Aniline adsorbed on (2×1)-reconstructed Si(100) with each dimer capped by one NH2 and one H (NH2 groups all on the same side of the row) (1.18 nm² cell, gas at 10 Pa) was studied in transition-state theory on r2SCAN+rVV10 (remark: not checked against measurements), where its lg θeq for molecular adsorption at 250 °C, with no reactions considered equals -7.3.
Within r2SCAN+rVV10, a surface O atom (bonded to Ir, and to C and Al of the adsorbate; 0.9 Å above the adsorbate-free surface's top heavy atom) beside reacted AlMe2Cl (split into CH3AlCl (on Ir and O) and CH3 (on O)) on Ir(111)-(2×2) with 0.25 ML of O in fcc sites (coverage 0.98 per nm²) (remark: other products may be lower) is found to have an O–Ir bond length of 2.15 Å, a r(O_surf–C_ads) of 1.43 Å and a r(O_surf–Al_ads) of 1.78 Å.
A Zn atom (bonded to 4 O at 1.96 to 2.08 Å) in amorphous InGaZnO4 with a low mass density of 5.24 g cm⁻³ (defect-free, quenched sample 2) was studied in HSE06 on r2SCAN geometries (remark: such values missed their lab check; a learned potential made the glass), where its nuclear quadrupole coupling constant C_Q of ⁶⁷Zn equals 26.0 MHz.
an O vacancy near the interface of amorphous Al2O3 on bixbyite In2O3(001) (5.2 Å into the amorphous Al2O3 from interface 1) was studied in HISS (remark: one site in one model; one charge is only metastable; the defect moves or rebonds away from this site; the same calculation in HSE06 missed its lab check), where its +1/0 transition level above the VBM of bixbyite In2O3 equals 4.90 eV.
Within RPBE//rev-vdW-DF2, the reaction MoF6* + H* → MoF5* + HF* on Si-terminated tetragonal MoSi2(112) (remark: a much lower path may exist; only an estimate, as no saddle converged; further bonds break past the saddle) is found to have an ETS − EIS, with the reactants adsorbed separately as the initial state of 2.26 eV.
HfCl4 adsorbed on a full inhibitor layer of CF3COOH (bound by CF3COOH + OH* → C2O2F3* + H2O; 3.4 per nm²) on amorphous SiO2 with 4.1 OH per nm² (1.45 nm² cell) was studied in transition-state theory on r2SCAN+rVV10 (remark: not checked against measurements; one patch of a glass that a learned potential made; the slab has a lower form; with estimated vibrations), where its Ea(molecular desorption, 250 °C) in the Arrhenius rate law equals 0.73 eV, its log10(A_des / s⁻¹) for molecular desorption at 250 °C equals 17.9, its log10 of the first-order rate constant for molecular desorption in s⁻¹ at 150 °C equals 9.1, its log10 of the first-order rate constant for molecular desorption in s⁻¹ at 250 °C equals 10.8 and its log10 of the first-order rate constant for molecular desorption in s⁻¹ at 350 °C equals 11.9.
the gas-phase dissociation RhCp(CO)(SMe2) → RhCp(CO) + Me2S was studied in B2GP-PLYP-D3(BJ)//ωB97X-D3(BJ) (remark: not checked against measurements; a ground state's spin is unsure), where its bond dissociation energy at 0 K equals 1.98 eV.
Within PBEsol at r2SCAN's lattice, the N_O–Ti_Hf center in monoclinic HfO2 (#14) (charge +2, at a 3-fold site of O, C1 symmetry, local vibrational mode: the only one, mainly a stretch of O-N) (remark: its lab check passed, but had no case like this) is found to have a harmonic vibrational wavenumber of 1011 cm-1.